DFT results

Within r²SCAN-L, Cu3 Ga1 Sn4 Sr2 (space group #115) (remark: doubtful) is found to have a density of states within about 0.2 eV of the Fermi level of 0.380 states/eV per atom. Ca2 F1 O3 Sc1 (space group #129) was studied in WC, where its energy of formation equals -3.49 eV per atom. Within MS-PBEl, Cd3 Cl3 Sb1 (space group #6) is found to have a hole mass (harmonic mean over directions) of 0.244 m_e. Within DFT (PBEsol), Mo4 Ni1 Ti5 (space group #123) is found to have a lowest optical phonon at the zone centre (negative if imaginary) of 26.80 cm⁻¹. Br1 La1 Nb2 Ni1 O7 (space group #123) was studied in PET-OMat-S (machine-learned potential), where its shear modulus (Hill average) equals 56.37 GPa, its Young's modulus (Hill average) equals 148.7 GPa, its elastic constant C11 equals 241.3 GPa, its elastic constant C12 equals 38.23 GPa, its elastic constant C13 equals 108.2 GPa and its elastic constant C33 equals 268.2 GPa. Within HSE06 hybrid DFT, La3 Lu2 O9 Y1 (space group #156) is found to have a theoretical smallest direct gap of 5.551 eV. C5H4F2OS2 (space group #15) (+1% biaxial strain in the (100) plane) was studied in r²SCAN+rVV10, where its volume equals 12.7 Å³ per atom. Within PBEsol+DMFT, Mg3 Mn2 Ni1 (space group #123) is found to have a largest lasting moment of a d shell in the paramagnet of 3.365 μB and a largest instantaneous moment of a d shell of 3.503 μB. Within HSE12s, Ti2NbVO8F2 (space group Cm) is found to have a theoretical band gap of 4.12 eV. Within PET-MAD-S 1.6+D3(BJ) (machine-learned potential), Br6 Na2 Pd1 (space group #148) is found to have a bulk modulus of 19 GPa. TiCoSi (space group P-62m) was studied in DFT (PBEsol), where its density of states within about 0.2 eV of the Fermi level equals 0.723 states/eV per atom. Measurements on unstrained Mo3 S4 (R-3) find a density of 5.2 g/cm³ (X-ray density from lattice parameters). Measurements on unstrained Mo3 S4 (α, R-3) find a = 9.2, c = 10.88 Å. Mo3 S4 (space group #148) (-2.25% uniaxial strain along [1-100]) was studied in r2SCAN meta-GGA, where its lattice constant c equals 11.06 Å, its density equals 5.155 g/cm³, its mean distance to the nearest neighbour equals 2.416 Å, its shortest distance from S to its first shell of neighbours equals 2.409 Å, its longest distance from S to its first shell of neighbours equals 2.459 Å and its mean transverse strain equals 0.754 %. Cu2 Mn1 Pt1 (space group #139) (spins parallel) was studied in DFT (PBEsol), where its theoretical band gap equals 0.00 eV. Within HSE06 hybrid DFT, Ni3 Se4 Tl2 (space group #69) is found to have a lattice constant a of 6.051 Å, a lattice constant b of 10.49 Å, a lattice constant c of 13.29 Å, a density of 7.096 g/cm³, a mean distance to the nearest neighbour of 2.585 Å and a shortest distance from Tl to its first shell of neighbours of 3.514 Å. O4 Pd1 Pt1 Rb2 (space group #38) was studied in SevenNet-0 (machine-learned potential), where its shear modulus (Hill average) equals 11.44 GPa, its Young's modulus (Hill average) equals 30.36 GPa, its Poisson's ratio (Hill average) equals 0.327, its longitudinal speed of sound in a polycrystal equals 3.004 km/s, its transverse speed of sound in a polycrystal equals 1.523 km/s and its elastic Debye temperature equals 179.8 K. Within PET-OMat-S (machine-learned potential), Mn3 Sn2 (space group #62) (+1.8% shear strain between [100] and [010]) is found to have an energy relative to the unstrained cell of 1.057 meV/atom and a shear stress of 1.079 GPa.